Calculated properties

When a bilayer of boron phosphide on WSSe (S-W-Se from the bottom) sliding from AbA Ba to AbA Cb stacking (sites lettered from the bottom, anions in capitals, strained to a common lattice) is calculated with r2SCAN+rVV10 (remark: not checked against measurements), the in-plane lattice parameter a is 3.217 Å, the biaxial mismatch strain in the WSSe (S-W-Se from the bottom) layer is -0.62 %, the size of the electrostatic potential jump across an isolated WSSe layer strained to this lattice is 0.722 V, the biaxial strain of the boron phosphide layer is 0.56 %, the change in the electrostatic potential step (top vacuum minus bottom vacuum) is 87.0 mV and the 2D ferroelectric polarization (half the magnitude of the out-of-plane dipole change per area on switching) is 0.385 pC/m.